DFT results

Q: What does r²SCAN+SOC give for a neutral Se vacancy (site 4 of 4) in a sheet of TaMo3Se8 (36-atom cell)?
A: The density of electronic states g(E) within roughly 0.4 eV on either side of the Fermi level is 0.344 states/eV per atom.